When a monoclinic RuNi(100) slab [C2/m] (d_slab = 8.3 Å) is calculated with SevenNet-0 (machine-learned potential), the surface energy is 2.2 J/m².

Measurements on NbC (Fm-3m) find a mean surface energy of 2.35 J/m². We ran r2SCAN meta-GGA on a B1 niobium(IV) carbide(001) slab (d_slab = 6.7 Å) and found that its surface energy is 1.6 J/m².

When the (110) surface of CoNi4Al5 [P4/mmm] (6.0 Å film) is calculated with MEAM (force field), the surface energy is 1.5 J/m².

When a tetragonal Y2ScInN4(110) slab [P4mm] (d_slab = 9.5 Å) is calculated with GGA-PBEsol, the surface energy is 1.0 J/m².

When a rhombohedral MnCu(10-10) slab [R-3m] (d_slab = 4.9 Å) is calculated with PET-MAD-S 1.6 (machine-learned potential), the surface energy is 2.4 J/m².

When an orthorhombic In2AlN3(100) slab [Cmc21] (d_slab = 10.3 Å) is calculated with DFT-LDA (remark: doubtful: it includes the strain energy of another functional's geometry), the surface energy is 1.8 J/m².

We ran GGA-PBE on a wurtzite aluminium arsenide(11-20) slab (d_slab = 6.1 Å) and found that its surface energy is 0.7 J/m².

We ran GGA-PBE on a tetragonal YSc2N3(110) slab [I4/mmm] (d_slab = 6.9 Å) (remark: doubtful: it includes the strain energy of another functional's geometry) and found that its surface energy is 0.9 J/m².